Simulation summary

Pd2Ir2GeSi (space group P3m1), (11-20) surface plane, thickness t = 8.2 Å by LDA (remark: doubtful: it includes the strain energy of another functional's geometry) -> surface formation energy 2.13 J m-2
PtNiGeSi (space group P21/m), (010) surface, 5.4 Å film by PBE -> work function Φ 4.69 eV
MoN (space group P63/mmc), W substituting for Mo (site 1 of 2), under -0.8% of biaxial strain in the (0001) plane, 1 in 16 by LDA -> N(E) within ~0.4 eV of EF 0.404 states/eV per atom
Ag2Se (space group Cmcm), (100) surface plane, thickness t = 6.9 Å by PBEsol -> EA 4.11 eV
AlIn2Sb2As (space group P3m1), (11-20) surface plane, thickness t = 6.6 Å by PET-OMAD-S (machine-learned potential) -> surface formation energy 0.51 J m-2
Mo2W2S5Se3 (space group P3m1) by PBE0@PBE -> computed widest gap in the density of states around EF 1.769 eV, computed E_LUMO − E_HOMO 1.769 eV
CuCo (space group C2/m), (100) surface plane, thickness t = 10.1 Å by PBEsol -> work function Φ 5.00 eV
CoNiCu (space group P3m1) by PBEsol -> net spin moment 0.69 Bohr magnetons per atom